DFT results

A surface Ir atom (bonded to O and 9 Ir, and to Ga of the adsorbate; 1.2 Å below the adsorbate-free surface's top heavy atom; one of 3 alike) beside reacted GaMe3 (split into CH3Ga (on Ir) and 2 × CH3 (on Ir)) on Ir(111), with a quarter layer of O in fcc hollows (2×2) (coverage 0.98 per nm²) was studied in r2SCAN ΔSCF on r2SCAN+rVV10 geometries (remark: its lab check passed, but had no case like this; other products may be lower), where its Ir 4f7/2 binding energy (referenced to the Fermi level, calibrated to one measured line) equals 60.67 eV, its ΔBE(Ir 4f7/2) vs. the substrate peak equals -0.13 eV, its initial-state Ir 4f7/2 chemical shift referenced to the substrate signal equals -0.24 eV and its Ir 4f7/2 XPS shift due to final-state effects, measured from the substrate's own peak equals 0.11 eV.